Simulation summary

Q: What does r²SCAN give for tetragonal Rh₈Zn in I4/mmm?
A: The bulk modulus B is 245 GPa.

Task: estimate the r²SCAN+rVV10 result for monoclinic CoTa₂S₆ in C2/m.
Answer: bulk modulus B 47 GPa

Task: estimate the r²SCAN result for ScHf2Ga2 in P4/mbm.
Answer: bulk modulus B 115 GPa

Q: What does r²SCAN+rVV10 give for monoclinic La₈CN₃ in C2/m?
A: The bulk modulus B is 44 GPa.

Q: What does r²SCAN give for tetragonal CoRu₂Ga₃ in P4/mmm?
A: The bulk modulus B is 200 GPa.

Q: What does r²SCAN give for tetragonal TbFe₂Ge₂ in I4/mmm?
A: The bulk modulus B is 114 GPa.

Q: What does r²SCAN give for monoclinic BaYBO₄ in P2₁/m?
A: The bulk modulus B is 81 GPa.

Task: estimate the r²SCAN result for HfTaN in P3m1.
Answer: bulk modulus B 245 GPa

Task: estimate the r²SCAN+rVV10 result for triclinic C₃₀H₂₈B₂N₂O₄ in P1̄.
Answer: bulk modulus B 13 GPa

Task: estimate the r²SCAN result for ZrTiMn2 in P4/mmm.
Answer: bulk modulus B 78 GPa

Task: estimate the r²SCAN result for hexagonal SmRhSn in P6̄2m.
Answer: bulk modulus B 112 GPa

Q: What does r²SCAN give for AuCu3-type PrSn₃?
A: The bulk modulus B is 60 GPa.

Task: estimate the r²SCAN result for LaPd3O4 in Pm-3n.
Answer: bulk modulus B 182 GPa

Q: What does r²SCAN give for YZrTaN3 in P21/m?
A: The bulk modulus B is 242 GPa.

Task: estimate the r²SCAN result for tetragonal RbAlF₄ in P4/mmm.
Answer: bulk modulus B 65 GPa

Task: estimate the r²SCAN result for monoclinic HfZrO₄ in P2₁.
Answer: bulk modulus B 214 GPa

Task: estimate the r²SCAN result for ZrPt6In in P4/mmm.
Answer: bulk modulus B 226 GPa

Q: What does r²SCAN give for orthorhombic CaPdP in Pmc2₁?
A: The bulk modulus B is 89 GPa.

Task: estimate the r²SCAN result for rhombohedral Ti₃Ni₄Zn in R3̄m.
Answer: bulk modulus B 171 GPa

Q: What does r²SCAN give for Ca4MgZnIn2 in R-3m?
A: The bulk modulus B is 36 GPa.

Task: estimate the r²SCAN+rVV10 result for orthorhombic Sr₂BiAlTe₅ in Cmc2₁.
Answer: bulk modulus B 36 GPa

Q: What does r²SCAN give for monoclinic CuV₂Se₄ in Pm?
A: The bulk modulus B is 62 GPa.

Task: estimate the r²SCAN result for ZnZr4S8 in R-3m.
Answer: bulk modulus B 46 GPa

Task: estimate the r²SCAN result for Sc2Ni2Ga in Immm.
Answer: bulk modulus B 120 GPa

Q: What does r²SCAN give for Y6Al2CO in Fm-3m?
A: The bulk modulus B is 86 GPa.

Q: What does r²SCAN+U give for BaMnF6 in R-3m?
A: The bulk modulus B is 60 GPa.

Q: What does r²SCAN+rVV10 give for triclinic C₇H₅N₃O₂ in P1̄?
A: The bulk modulus B is 15 GPa.

Q: What does r²SCAN give for orthorhombic AgCrGeSe₃ in Cmcm?
A: The bulk modulus B is 48 GPa.

Task: estimate the r²SCAN result for tetragonal V₅Fe₄Zn in P4/mmm.
Answer: bulk modulus B 122 GPa

Task: estimate the r²SCAN result for YbMgNiH4 in P213.
Answer: bulk modulus B 54 GPa

Q: What does r²SCAN give for monoclinic Y₅ZrP₆ in C2/m?
A: The bulk modulus B is 98 GPa.

Q: What does r²SCAN give for trigonal MgZrPd₂Ga₂ in P3̄m1?
A: The bulk modulus B is 109 GPa.